r2SCAN meta-GGA run on LaYMgZn (#216) finished: interband ε2 (0.5 eV) = 78, interband ε2 (0.75 eV) = 34, interband ε2 (1 eV) = 23, interband ε2 (1.25 eV) = 23, interband ε2 (1.5 eV) = 21, interband ε2 (2 eV) = 19
r2SCAN shifted to the HSE06 gap run on Cs3ReH8 (#121) finished: refractive index at 589 nm (across c) = 1.94, refractive index at 589 nm (along c) = 1.89
r2SCAN meta-GGA run on β-copper pyrovanadate finished: elastic constant (C44) = 59.3 GPa, elastic constant (C55) = 37.7 GPa, elastic constant (C66) = 17.6 GPa, elastic constant (C15) = -4.1 GPa, elastic constant (C25) = -12.9 GPa, elastic constant (C35) = -40.8 GPa
r2SCAN meta-GGA run on iridium (#166) finished: elastic constant (C11) = 683 GPa, elastic constant (C12) = 216 GPa, elastic constant (C13) = 230 GPa, elastic constant (C33) = 676 GPa, elastic constant (C44) = 140 GPa, elastic constant (C14) = 9.9 GPa
r2SCAN meta-GGA run on BaCePb (P4/nmm) finished: states at Fermi level with spin-orbit coupling = 0.60 per eV per atom
r2SCAN meta-GGA run on Sr2Au4ZnSi3 (#115) finished: quadrupole coupling size (Zn) = 3.13 MHz, highest NQR line (Zn) = 0.939 MHz
r2SCAN meta-GGA run on Hf4AgIn3 (I4/mmm) finished: nearest neighbours (Hf–Ag) = 3.06 Å, nearest neighbours (Hf–In) = 3.06 Å, nearest neighbours (In–In) = 3.09 Å
r2SCAN+U run on Zn2Co3O8 (P63mc) finished: electron mass (in the ab plane) = 7.5 m_e